Formula; Symmetry; Case; Method; Remark; Enthalpy of formation [eV/atom]; experiment
Be4SO3; P-43m; -; r²SCAN+D4; -; -2.3; -
Al2 As1 Ga2 N2 Sb1; Pmm2; -; DFT-HSE06; -; -0.3; -
Au1 Sn1 Sr1; P6₃/mmc; -; MACE-MPA-0 (machine-learned potential); -; -0.7; -
MgPSe3; R-3; -; MACE-MPA-0+D3(BJ) (machine-learned potential); -; -0.6; -
Cd5 Mg1 S4 Se1 Te1; Cm; -; DFT-PBEsol; -; -0.7; -
Au6ZnCu2; P-1; -; PET-MAD-S 1.6 (machine-learned potential); -; -0.1; -
aluminum orthoarsenate (AlAsO₄); F-43m; -; DFT-PBEsol; -; -1.9; AlAsO4 (P3121): formation enthalpy = -1431.1 kJ/mol (298.15 K)
ZrPtSi; Pnma; -; DFT (LDA); doubtful: it includes the strain energy of another functional's geometry; -1.2; -
Al2 Rh1 Ti1; P4/mmm; -; PET-OMAD-S (machine-learned potential); -; -0.7; -
Al3 As3 In1 P1; Cm; -; DFT-HSE06; -; -0.2; -
Ga2Al2AsP3; P3m1; -; optPBE-vdW; -; -0.5; -
Cu1 P1 S4; P-1; -; r²SCAN+D4; -; -0.3; -
Cl4 Sr1 Zn1; I4₁/a; -; DFT-HSE06; -; -2.0; -
lithium silicofluoride (Li₂SiF₆); P-31m; -; SevenNet-0 (machine-learned potential); -; -3.1; Li2SiF6 (P321): formation enthalpy = -688.9 kcal/mol (298 K)
Cr3 Ge4 V1 Zr4; C2/m; -; DFT-PBEsol; doubtful; -0.6; -
Ta2VMo; Fm-3m; -; DFT-HSE06; -; -0.1; -
Cu1 Mg1 Si1; P4/nmm; -; AM05; -; -0.2; -
Ba1 In2 Pt2; I4/mmm; -; DFT-PBEsol; -; -0.7; -
Ba2Ga; I4/mmm; -; DFT-r2SCAN; -; -0.3; -
Ge6 Pd1 Pt1 Sr2; Amm2; -; DFT (LDA); -; -0.7; -
Br2 Ca1 H4 Se2; C2/m; -; AM05; -; -0.6; -
GeSi3; Cmme; -; SOGGA; -; 0.1; -
As1 In3 S3; Cm; -; AM05; -; -0.4; -
Ba2 O1 Sc2 Si2; I4/mmm; -; SevenNet-l3i5 (machine-learned potential); -; -1.2; -
In1 Mg5; P-62m; -; OFR2; -; 0.0; -
Ge1 Sc2 Te1; R3m; -; DFT-r2SCAN; -; -1.1; -
Cu1 P1 S1 Si1; R3m; -; DFT (LDA); -; -0.4; -
LaLuH4; P4/mmm; 1 + 1 superlattice; DFT-r2SCAN; -; -0.7; -
Ag2 Cs2 S3 Se1 Zr1; P1; -; AM05; -; -1.0; -
bismuth selenide chloride (BiSeCl); P6₃mc; -; r²SCAN+D3(BJ); -; -0.8; -
Al1 Hf1 Ir1 Ru1; F-43m; -; DFT-r2SCAN; -; -1.1; -
Se4 Sn3 Te2; P-3m1; -; rVV10; -; -0.2; -